HSE run on ordered K2.5Li0.5Bi [P63/mmc] finished: theoretical minimum vertical gap between the valence and conduction bands = 0.56 eV, theoretical band gap with SOC = 0.07 eV, theoretical direct band gap with SOC = 0.07 eV